Calculated properties

GaP [P63/mmc], at 2 GPa | GFN1-xTB (tight binding) | lowest ω_opt(Γ) (< 0 if imaginary) 41.64 cm⁻¹
tetragonal Rb₂BeO₂ [I4/mmm, no. 139] | DFT-PBEsol | second-order elastic constant C13 21.55 GPa | second-order elastic constant C33 72.16 GPa | second-order elastic constant C44 5.22 GPa | νH 0.344 | polycrystalline P-wave velocity 3.640 km s⁻¹ | polycrystalline shear wave velocity 1.777 km s⁻¹
tetragonal La₄Cu₂O [I4/mmm, no. 139] | HSE12s | V/N 26.0 A^3/atom
HfTiV4Mn6 [I4/mmm] | DFT (r2SCAN) (remark: doubtful) | volumetric mass density 7.215 g cm⁻³ | mean nearest-neighbour distance 2.611 Å | a 4.264 Å | lattice constant c 19.23 Å | avg. distance from Ti to its 14 NNs 2.956 Å | avg. distance from Hf to its 14 NNs 2.954 Å
tetragonal MgCdRh₂N₂ [P4/mmm, no. 123] | PET-OMAD-S (machine-learned potential) | incompressibility 150 GPa
tetragonal MgY₂Cu [P4/mmm, no. 123] | MACE-MPA-0 (machine-learned potential) | V/N 24.4 A^3/atom
YTiNO2 [I212121] | DFT (r2SCAN) | mean clamped-ion dielectric constant 7.164 | static refractive index n(0) averaged over directions 2.677
monoclinic TlGaPBi [Cc, no. 9] | r2SCAN+D3(BJ) | electronic density of states near the Fermi level (within about 0.2 eV) 0.023 states/eV per atom
KMg4Bi3 [R-3m] | DFT (r2SCAN) | electron effective mass m* 0.08 m_0
trigonal LiLaYC₃O₉F [P3m1, no. 156] | DFT (LDA) | V/N 10.6 A^3/atom
rhombohedral AlSc₃O₆ [R3, no. 146] | DFT-PBEsol | lowest ω_opt(Γ) (< 0 if imaginary) 215.1 cm⁻¹ | mean clamped-ion dielectric constant 4.526 | static refractive index n(0) averaged over directions 2.127 | refractive index difference ne − no -0.073
rhombohedral V₆C₃N [R3, no. 146], on the lattice of Ta6C3N | hybrid DFT (HSE06) | electronic density of states near the Fermi level (within about 0.2 eV) 0.606 states/eV per atom
monoclinic SbAlPAs [Cc, no. 9] | DFT-PBEsol | G_VRH 26.21 GPa | Hill-averaged Young's modulus 65.87 GPa | νH 0.257 | polycrystalline P-wave velocity 4.068 km s⁻¹ | polycrystalline shear wave velocity 2.328 km s⁻¹ | Debye temperature (elastic) 275.4 K
tetragonal AgLu₂AsSe₂ [I4̄m2, no. 119], on the lattice of AgIn2AsSe2 | DFT (LDA) | theoretical energy gap 0.95 eV
tetragonal CaAuGa₆ [P4/mmm, no. 123] | DFT-PBEsol | E_f -0.34 eV/atom
tetragonal Fe₃Zn [P4/mmm, no. 123] | DFT-PBEsol (remark: doubtful: it relaxed to a cell whose proportions differ from the given one's by over 8%) | magnetic moment per atom 0.64 μB per atom
TiSe2 [P42/mnm] | LDA+U | electronic density of states near the Fermi level (within about 0.2 eV) 0.134 states/eV per atom
tetragonal Co₂IrSi₃ [P4/mmm, no. 123] | r2SCAN-L | electronic density of states near the Fermi level (within about 0.2 eV) 0.684 states/eV per atom
cubic Ti₃Bi [Pm3̄n, no. 223] | PET-OMAD-S (machine-learned potential) | E_f -0.21 eV/atom
monoclinic Ba₂Y₂O₅ [C2/m, no. 12] | DFT-PBEsol (remark: without LO-TO splitting) | maximum zone-center phonon frequency (no LO-TO splitting) 504 cm⁻¹
tetragonal ZrAu₆Al [P4/mmm, no. 123] | EAM (force field) (remark: doubtful: it relaxed to a cell whose proportions differ from the given one's by over 8%; without LO-TO splitting) | maximum zone-center phonon frequency (no LO-TO splitting) 198 cm⁻¹
monoclinic La₄S₂TeSeH₄ [C2/m, no. 12], +1.5% biaxial strain in the (010) plane, other dimensions held | DFT-PBEsol | lowest ω_opt(Γ) (< 0 if imaginary) 79.12 cm⁻¹ | mean clamped-ion dielectric constant 8.424 | static refractive index n(0) averaged over directions 2.902
tetragonal CaIrGa₃ [I4mm, no. 107] | SG4 | electronic density of states near the Fermi level (within about 0.2 eV) 0.480 states/eV per atom
hexagonal AuAl [P6̄m2, no. 187] | rev-vdW-DF2 | V/N 18.8 A^3/atom
RuCoGa2 [P4/mmm], on the lattice of RuPtGa2 | DFT (LDA) | magnetic moment per atom 0.06 μB per atom
monoclinic NaSbO₂ (sodium antimonite) [C2/c, no. 15] | DFT (r2SCAN) | avg. distance from Na to its 6 NNs 2.598 Å
hexagonal LaAuAl [P6̄2m, no. 189] | DFT (r2SCAN) | E_f -0.80 eV/atom
tetragonal W₂TaMo₃ [P4mm, no. 99], on the lattice of Ti2TaMo3 | DFT (LDA) | theoretical energy gap 0.00 eV
trigonal InAl₅As₄Bi₂ [P3m1, no. 156] | DFT (r2SCAN) | V/N 26.6 A^3/atom
orthorhombic KNbO₃ (potassium niobate) [Amm2, no. 38], +2.4% biaxial strain in the (001) plane, other dimensions held | hybrid DFT (HSE06) | theoretical energy gap 3.49 eV
rhombohedral TaMoC₂ [R3m, no. 160] | hybrid DFT (HSE06) | theoretical energy gap 0.00 eV
rhombohedral Sb [R-3m], -3% biaxial strain in the (10-10) plane | DFT (r2SCAN) | electronic density of states near the Fermi level (within about 0.2 eV) 0.083 states/eV per atom | elastic strain energy 9.664 meV per atom | mean biaxial stress (tension positive) -1.777 GPa